| Formula | System | Method | Remark | Result |
|---|---|---|---|---|
| polar orthorhombic (Pca21) ZrO2 with Gd on 12.5% of the cation sites and compensating vacancies on 3.12% of the O sites | (001) film at 0% biaxial strain, one quasi-random Zr28Gd4O62 cell | r2SCAN+rVV10 | a more distorted form of the stress-free polar phase is lower | effective CN of Gd 6.9; mean interatomic distance from Gd to its bonded neighbors 2.331 Å; effective CN of Zr 6.5; mean interatomic distance from Zr to its bonded neighbors 2.137 Å; effective CN of O 3.3; mean interatomic distance from O to its bonded neighbors 2.151 Å |
| tetragonal (P42/nmc) ZrO2 co-doped with 6.25 at.% Gd and 6.25 at.% Nb (cation basis) | fully relaxed Zr28Gd2Nb2O64 supercell, one special quasi-random structure | r2SCAN+rVV10 | - | effective CN of Gd 7.8; mean interatomic distance from Gd to its bonded neighbors 2.337 Å; effective CN of Zr 6.7; mean interatomic distance from Zr to its bonded neighbors 2.154 Å; effective CN of Nb 4.3; mean interatomic distance from Nb to its bonded neighbors 1.923 Å |
| Hf0.5Zr0.5O2:Gd (Pca2₁, 6.25% cation-site substitution, 1.56% of O sites vacant for charge balance) | polar-phase (001) in-plane lattice, ε∥ = -3%, this phase in its lowest-energy epitaxial orientation, single quasirandom Hf15Zr15Gd2O63 supercell | r2SCAN+rVV10 | - | effective CN of Gd 6.3; mean interatomic distance from Gd to its bonded neighbors 2.285 Å; effective CN of Hf 6.7; mean interatomic distance from Hf to its bonded neighbors 2.123 Å; effective CN of Zr 6.6; mean interatomic distance from Zr to its bonded neighbors 2.133 Å |
| rutile TiO2 supercell (8 formula units) containing 1 oxygen vacancy and 2 Gd substituting for Ti | most stable configuration found, fully relaxed cell, C2 symmetry | r2SCAN+rVV10 | not checked against measurements | effective coordination number (ECN) of gadolinium 5.9; maximum Gd displacement from the ideal position 0.22 Å; maximum O displacement from the ideal position 0.36 Å |
| polar orthorhombic (Pca21) ZrO2 with Gd on 6.25% of the cation sites and compensating vacancies on 1.56% of the O sites | (001) film at -1% biaxial strain, one quasi-random Zr30Gd2O63 cell | r2SCAN+rVV10 | - | effective CN of Gd 6.9; mean interatomic distance from Gd to its bonded neighbors 2.317 Å; effective CN of Zr 6.6; mean interatomic distance from Zr to its bonded neighbors 2.136 Å; effective CN of O 3.4; mean interatomic distance from O to its bonded neighbors 2.141 Å |
| non-polar orthorhombic (Pbcn) Hf0.5Zr0.5O2 with Gd on 3.12% of the cation sites and Ta on 3.12% of the cation sites | stress-free, one quasi-random Hf15Zr15GdTaO64 cell | r2SCAN+rVV10 | - | effective CN of Gd 5.9; mean interatomic distance from Gd to its bonded neighbors 2.267 Å; effective CN of Hf 5.8; mean interatomic distance from Hf to its bonded neighbors 2.081 Å; effective CN of Zr 5.8; mean interatomic distance from Zr to its bonded neighbors 2.095 Å |
| tetragonal (P42/nmc) HfO2:Gd with Gd at a cation-site fraction of 6.25% and compensating V_O at an O-site fraction of 1.56% | polar-phase (111) in-plane lattice, ε∥ = 0%, this phase in its lowest-energy epitaxial orientation, single quasirandom Hf30Gd2O63 supercell | r2SCAN+rVV10 | the tetragonal cell is distorted, and is tetragonal only on average | effective CN of Gd 7.6; mean interatomic distance from Gd to its bonded neighbors 2.341 Å; effective CN of Hf 6.6; mean interatomic distance from Hf to its bonded neighbors 2.135 Å; effective CN of O 3.4; mean interatomic distance from O to its bonded neighbors 2.145 Å |
| monoclinic (P21/c) ZrO2 with Gd on 6.25% of the cation sites, Ti on 3.12% of the cation sites and compensating vacancies on 1.56% of the O sites | stress-free, one quasi-random Zr29Gd2TiO63 cell | r2SCAN+rVV10 | - | effective CN of Gd 6.7; mean interatomic distance from Gd to its bonded neighbors 2.290 Å; effective CN of Zr 6.6; mean interatomic distance from Zr to its bonded neighbors 2.140 Å; effective CN of Ti 5.3; mean interatomic distance from Ti to its bonded neighbors 1.965 Å |
| polar Pca2₁ HfO2 with cation-site fractions of 6.25% Gd and 6.25% Nb | fully relaxed Hf28Gd2Nb2O64 supercell, one special quasi-random structure | r2SCAN+rVV10 | - | effective CN of Gd 6.8; mean interatomic distance from Gd to its bonded neighbors 2.285 Å; effective CN of Hf 6.7; mean interatomic distance from Hf to its bonded neighbors 2.132 Å; effective CN of Nb 6.5; mean interatomic distance from Nb to its bonded neighbors 2.044 Å |
| tetragonal ZrO2 (P42/nmc) whose cation sites are 12.5% Gd and 6.25% Ti and whose O sites are 3.12% vacant for charge compensation | fully relaxed Zr26Gd4Ti2O62 supercell, one special quasi-random structure | r2SCAN+rVV10 | - | effective CN of Gd 7.8; mean interatomic distance from Gd to its bonded neighbors 2.358 Å; effective CN of Zr 6.8; mean interatomic distance from Zr to its bonded neighbors 2.157 Å; effective CN of Ti 4.7; mean interatomic distance from Ti to its bonded neighbors 1.919 Å |
| tetragonal (P42/nmc) Hf0.5Zr0.5O2 with Gd on 12.5% of the cation sites and Nb on 12.5% of the cation sites | stress-free, one quasi-random Hf12Zr12Gd4Nb4O64 cell | r2SCAN+rVV10 | - | effective CN of Gd 7.8; mean interatomic distance from Gd to its bonded neighbors 2.343 Å; effective CN of Hf 6.7; mean interatomic distance from Hf to its bonded neighbors 2.145 Å; effective CN of Zr 6.6; mean interatomic distance from Zr to its bonded neighbors 2.150 Å |
| Gd-Nb co-doped Pbcn HfO2 (3.12 cat.% Gd, 3.12 cat.% Nb) | fully relaxed Hf30GdNbO64 supercell, one special quasi-random structure | r2SCAN+rVV10 | - | effective CN of Gd 5.8; mean interatomic distance from Gd to its bonded neighbors 2.257 Å; effective CN of Hf 5.8; mean interatomic distance from Hf to its bonded neighbors 2.080 Å; effective CN of Nb 5.6; mean interatomic distance from Nb to its bonded neighbors 1.987 Å |
| HfO2:Gd (Pca2₁, 6.25% cation-site substitution, 1.56% of O sites vacant for charge balance) | fully relaxed Hf30Gd2O63 supercell, one special quasi-random structure | r2SCAN+rVV10 | - | effective CN of Gd 6.4; mean interatomic distance from Gd to its bonded neighbors 2.290 Å; effective CN of Hf 6.7; mean interatomic distance from Hf to its bonded neighbors 2.129 Å; effective CN of O 3.4; mean interatomic distance from O to its bonded neighbors 2.134 Å |
| monoclinic (P21/c) ZrO2 where Gd occupies 6.25% of the cation sites and F occupies 3.12% of the anion sites | fully relaxed Zr30Gd2O62F2 supercell, one special quasi-random structure | r2SCAN+rVV10 | - | effective CN of Gd 6.9; mean interatomic distance from Gd to its bonded neighbors 2.274 Å; effective CN of Zr 6.7; mean interatomic distance from Zr to its bonded neighbors 2.143 Å; effective CN of O 3.4; mean interatomic distance from O to its bonded neighbors 2.149 Å |
| tetragonal Hf0.5Zr0.5O2 (P42/nmc) whose cation sites are 6.25% Al and 6.25% Gd and whose O sites are 3.12% vacant for charge compensation | fully relaxed Hf14Zr14Al2Gd2O62 supercell, one special quasi-random structure | r2SCAN+rVV10 | the tetragonal cell is distorted, and is tetragonal only on average | effective CN of Gd 7.1; mean interatomic distance from Gd to its bonded neighbors 2.349 Å; effective CN of O 3.3; mean interatomic distance from O to its bonded neighbors 2.120 Å |
| Hf0.5Zr0.5O2:Gd,Ta (6.25 and 6.25 cat%, respectively) in the monoclinic P21/c phase | fully relaxed Hf14Zr14Gd2Ta2O64 supercell, one special quasi-random structure | r2SCAN+rVV10 | - | effective CN of Gd 6.8; mean interatomic distance from Gd to its bonded neighbors 2.277 Å; effective CN of Hf 6.7; mean interatomic distance from Hf to its bonded neighbors 2.128 Å; effective CN of Zr 6.7; mean interatomic distance from Zr to its bonded neighbors 2.142 Å |
| antipolar orthorhombic (Pbca) ZrO2 with Gd on 6.25% of the cation sites, Si on 3.12% of the cation sites and compensating vacancies on 1.56% of the O sites | stress-free, one quasi-random Zr29Gd2SiO63 cell | r2SCAN+rVV10 | - | effective CN of Gd 6.8; mean interatomic distance from Gd to its bonded neighbors 2.305 Å; effective CN of Zr 6.6; mean interatomic distance from Zr to its bonded neighbors 2.144 Å; effective CN of Si 4.0; mean interatomic distance from Si to its bonded neighbors 1.683 Å |
| P21/c monoclinic Hf0.5Zr0.5O2 with 6.25% Gd and 3.12% Ge cation-site substitution and 1.56% compensating O-site vacancies | fully relaxed Zr15Hf14Gd2GeO63 supercell, one special quasi-random structure | r2SCAN+rVV10 | - | effective CN of Gd 6.6; mean interatomic distance from Gd to its bonded neighbors 2.286 Å; effective CN of Hf 6.6; mean interatomic distance from Hf to its bonded neighbors 2.123 Å; effective CN of Zr 6.6; mean interatomic distance from Zr to its bonded neighbors 2.139 Å |
| tetragonal (P42/nmc) ZrO2 co-doped with 12.5 at.% Gd and 12.5 at.% Ta (cation basis) | fully relaxed Zr24Gd4Ta4O64 supercell, one special quasi-random structure | r2SCAN+rVV10 | - | effective CN of Gd 7.8; mean interatomic distance from Gd to its bonded neighbors 2.345 Å; effective CN of Zr 6.7; mean interatomic distance from Zr to its bonded neighbors 2.156 Å; effective CN of Ta 4.8; mean interatomic distance from Ta to its bonded neighbors 1.946 Å |